Measurements on InLa4S9Sb (P41212) find an optical gap of 2.07 eV. r2SCAN+rVV10, corrected for spin-orbit coupling predicts that InLa4S9Sb (#92) has a computed VBM–CBM gap of 2.5 eV.

In the lab, SrCu2O2 (I41/amd) shows a band gap of 3.3 eV (298 K). GLLB-SC gives SrCu2O2 (I41/amd) (on the r2SCAN structure) a computed VBM–CBM gap of 3.5 eV.

rev-vdW-DF2 predicts that Al2Ca3O12Si3 (#230) has a computed VBM–CBM gap of 5.1 eV.

SCAN gives CsNO3 (P31) a computed VBM–CBM gap of 4.0 eV.

PBE0 predicts that crednerite CuMnO2 has a computed VBM–CBM gap of 2.9 eV.

Experiment gives ZnS2 (Pa-3) a band gap of 2.7 eV. r2SCANh gives zinc disulfide (ZnS2) (#205) a computed VBM–CBM gap of 2.5 eV.

Measurements on RuP2 (Pnnm) find an optical gap of 0.8 eV (300 K, direct). G0W0@PBE predicts that marcasite-type ruthenium diphosphide (structure from r2SCAN relaxation) has a computed VBM–CBM gap of 0.9 eV.

In experiments on Cs2Cd3Te4 (Ibam), the band gap is 2.45 eV (single crystal, direct, undoped). vdW-DF-cx gives the cesium cadmium telluride Cs2Cd3Te4 (#72) a computed VBM–CBM gap of 1.6 eV.